Sn3SiGe2O12 (P2) / optB88-vdW (remark: doubtful: it includes the strain energy of another functional's geometry) / energy of mixing ΔE_mix (reference states: SnSiO4 and SnGeO4, both in space group P2) 5.216 meV atom⁻¹